Calculated properties

Q: What does PET-OMat-S (machine-learned potential) give for tetragonal Hf₂Co [I4/mcm] (remark: without LO-TO splitting)?
A: The highest zone-center phonon is 205 cm-1.

Q: What does BEEF-vdW give for tetragonal SrPtGe₃ [I4mm] (under uniaxial strain of +3.6% in the [001] direction) (remark: without LO-TO splitting)?
A: The highest zone-center phonon is 204 cm-1.

Q: What does SevenNet-0 (machine-learned potential) give for hexagonal Mg₃AgGa₂Al₃ [P6̄2m] (remark: without LO-TO splitting)?
A: The highest zone-center phonon is 263 cm-1.

Task: estimate the PBEsol result for tetragonal CdPdAu₆ [I4/mmm] (under 6 GPa) (remark: without LO-TO splitting).
Answer: highest zone-center phonon 179 cm-1

Task: estimate the PBEsol result for trigonal In₂GaP₃ [P3m1] (remark: without LO-TO splitting).
Answer: highest zone-center phonon 357 cm-1

Q: What does PBEsol give for Hg2Be3S4Se [R3m] (remark: without LO-TO splitting)?
A: The highest zone-center phonon is 613 cm-1.

Task: estimate the r2SCAN result for Sc2GaAlN4 [P4/mmm] (remark: without LO-TO splitting).
Answer: highest zone-center phonon 752 cm-1

Q: What does HSE06 give for monoclinic Ag₂InGaSe₂Te₂ [C2] (remark: without LO-TO splitting)?
A: The highest zone-center phonon is 227 cm-1.